Computed values

crystal & symmetry & system & method & remark & result \\
\hline
Sc2FeS4 & I41/amd & neutral Sc vacancy, 28-atom cell & PBEsol+DMFT & - & largest persistent d-electron local moment in the paramagnet 3.390 μB; highest instantaneous on-site magnetic moment of the d electrons 3.484 μB \\
Hf2TiGa2 & P4/mbm & (100) surface, 6.9 Å film & PBEsol+DMFT & - & largest persistent d-electron local moment in the paramagnet 0.684 μB; highest instantaneous on-site magnetic moment of the d electrons 1.734 μB; ratio of the quasiparticle effective mass to the band mass 1.294 \\
FeZn2 & Cmcm & (001) surface, 6.3 Å film & PBEsol+DMFT & - & largest persistent d-electron local moment in the paramagnet 2.239 μB; highest instantaneous on-site magnetic moment of the d electrons 2.534 μB \\
Mn2AlB2 & P4/mbm & Ti substituting for Mn, 1 in 12 & PBEsol+DMFT & - & largest persistent d-electron local moment in the paramagnet 0.601 μB; highest instantaneous on-site magnetic moment of the d electrons 1.881 μB \\
scheelite-type calcium molybdate & I4_1/a & iron at the calcium position, 1-in-4 replacement & PBEsol+DMFT & - & largest persistent d-electron local moment in the paramagnet 3.912 μB; highest instantaneous on-site magnetic moment of the d electrons 3.926 μB \\
AuNb & Cmme & - & PBEsol+DMFT & - & largest persistent d-electron local moment in the paramagnet 0.099 μB; highest instantaneous on-site magnetic moment of the d electrons 1.743 μB; ratio of the quasiparticle effective mass to the band mass 1.086 \\
WZn2CuO6 & P1 & neutral oxygen vacancy (site 5 of 6), 30 atoms per supercell & PBEsol+DMFT & - & largest persistent d-electron local moment in the paramagnet 0.877 μB; highest instantaneous on-site magnetic moment of the d electrons 0.959 μB \\
ZnCuBa2O4 & P4/mmm & - & PBEsol+DMFT & - & largest persistent d-electron local moment in the paramagnet 0.578 μB; highest instantaneous on-site magnetic moment of the d electrons 0.876 μB \\
PtFe4 & I4/m & gallium at the platinum position, 1-in-5 replacement & PBEsol+DMFT & - & largest persistent d-electron local moment in the paramagnet 2.270 μB; highest instantaneous on-site magnetic moment of the d electrons 2.605 μB \\
Ni5Co4Fe4(100) slab & I4/m & 4.5 Å thick & PBEsol+DMFT & - & largest persistent d-electron local moment in the paramagnet 2.826 μB; highest instantaneous on-site magnetic moment of the d electrons 2.931 μB \\
rock salt chromium nitride & Fm-3m & - & PBEsol+DMFT & not the ground state & largest persistent d-electron local moment in the paramagnet 2.785 μB; highest instantaneous on-site magnetic moment of the d electrons 3.004 μB \\
FeCrLaP2 & I-4m2 & - & PBEsol+DMFT & - & largest persistent d-electron local moment in the paramagnet 1.214 μB; highest instantaneous on-site magnetic moment of the d electrons 2.266 μB \\
WRuO5 & Amm2 & neutral ruthenium vacancy, 28 atoms per supercell & PBEsol+DMFT & - & largest persistent d-electron local moment in the paramagnet 0.563 μB; highest instantaneous on-site magnetic moment of the d electrons 1.670 μB \\
Fe2AlB2 & P4/mbm & (100) surface, 8.3 Å film & PBEsol+DMFT & - & largest persistent d-electron local moment in the paramagnet 0.947 μB; highest instantaneous on-site magnetic moment of the d electrons 1.868 μB; ratio of the quasiparticle effective mass to the band mass 2.297 \\
Al2GaCo3 & P4/mmm & - & PBEsol+DMFT & - & largest persistent d-electron local moment in the paramagnet 0.176 μB; highest instantaneous on-site magnetic moment of the d electrons 1.342 μB; ratio of the quasiparticle effective mass to the band mass 1.415 \\
ordered Hf0.5Ti0.5Mn2 & F-43m & neutral antisite manganese on the hafnium sublattice, 24 atoms per supercell & PBEsol+DMFT & - & largest persistent d-electron local moment in the paramagnet 3.262 μB; highest instantaneous on-site magnetic moment of the d electrons 3.498 μB \\
FeRb2Se2O6 & R-3m & indium at the iron position, 1-in-4 replacement & PBEsol+DMFT & - & largest persistent d-electron local moment in the paramagnet 3.901 μB; highest instantaneous on-site magnetic moment of the d electrons 3.917 μB \\
LaYNiCu & Amm2 & (010) surface, 3.8 Å film & PBEsol+DMFT & - & largest persistent d-electron local moment in the paramagnet 0.011 μB; highest instantaneous on-site magnetic moment of the d electrons 1.004 μB; ratio of the quasiparticle effective mass to the band mass 1.029 \\
Ga4Ru3FeIn4 & Imm2 & - & PBEsol+DMFT & - & largest persistent d-electron local moment in the paramagnet 1.106 μB; highest instantaneous on-site magnetic moment of the d electrons 1.972 μB; ratio of the quasiparticle effective mass to the band mass 1.970 \\
dicobalt boride & I4/mcm & - & PBEsol+DMFT & - & largest persistent d-electron local moment in the paramagnet 0.453 μB; highest instantaneous on-site magnetic moment of the d electrons 1.493 μB \\
ordered FeGa0.25Al0.75 & Pmmm & zinc at the iron position (next to 6 Al and 2 Ga), 12.5% Zn-doped & PBEsol+DMFT & - & largest persistent d-electron local moment in the paramagnet 0.567 μB; highest instantaneous on-site magnetic moment of the d electrons 1.760 μB \\
D022 niobium trialuminide & - & cobalt at the aluminum position (site 2 of 2), 1-in-27 replacement & PBEsol+DMFT & - & largest persistent d-electron local moment in the paramagnet 1.088 μB; highest instantaneous on-site magnetic moment of the d electrons 1.719 μB \\
SnFeLa2O6(11-20) slab & R-3 & 11.6 Å thick & PBEsol+DMFT & not the ground state & largest persistent d-electron local moment in the paramagnet 4.690 μB; highest instantaneous on-site magnetic moment of the d electrons 4.720 μB \\
MnScLi2S4 & P2/m & titanium at the scandium position, 1-in-4 replacement & PBEsol+DMFT & - & largest persistent d-electron local moment in the paramagnet 4.055 μB; highest instantaneous on-site magnetic moment of the d electrons 4.161 μB \\
AlMnB(010) slab & C2/m & 5.8 Å thick & PBEsol+DMFT & - & largest persistent d-electron local moment in the paramagnet 2.608 μB; highest instantaneous on-site magnetic moment of the d electrons 3.010 μB \\
SnAuNiSb(11-20) slab & P3m1 & 4.1 Å thick & PBEsol+DMFT & - & largest persistent d-electron local moment in the paramagnet 0.063 μB; highest instantaneous on-site magnetic moment of the d electrons 0.967 μB; ratio of the quasiparticle effective mass to the band mass 1.139 \\
Co2TaB4 & Immm & neutral tantalum vacancy, 35 atoms per supercell & PBEsol+DMFT & - & largest persistent d-electron local moment in the paramagnet 0.160 μB; highest instantaneous on-site magnetic moment of the d electrons 1.433 μB \\
GST124 & R3m & cobalt at the germanium position, 1-in-4 replacement & PBEsol+DMFT & - & largest persistent d-electron local moment in the paramagnet 1.506 μB; highest instantaneous on-site magnetic moment of the d electrons 1.765 μB \\
MnCrVSi & F-43m & - & PBEsol+DMFT & - & largest persistent d-electron local moment in the paramagnet 0.729 μB; highest instantaneous on-site magnetic moment of the d electrons 2.066 μB; ratio of the quasiparticle effective mass to the band mass 1.701 \\
CaPdNiP2 & I-4m2 & - & PBEsol+DMFT & - & largest persistent d-electron local moment in the paramagnet 0.087 μB; highest instantaneous on-site magnetic moment of the d electrons 0.971 μB; ratio of the quasiparticle effective mass to the band mass 1.232 \\
MgMnIn4Se7S & Cm & - & PBEsol+DMFT & - & largest persistent d-electron local moment in the paramagnet 4.445 μB; highest instantaneous on-site magnetic moment of the d electrons 4.493 μB \\
Ru2SrO6 & P-31m & carbon at the oxygen position, 16.7% C-doped & PBEsol+DMFT & - & largest persistent d-electron local moment in the paramagnet 0.516 μB; highest instantaneous on-site magnetic moment of the d electrons 1.721 μB \\